Simulation summary

Be$_{3}$Te$_{4}$Zn in I$\bar{4}$2m
functional: r2SCAN+rVV10
magnetization M: 0.00 μB/atom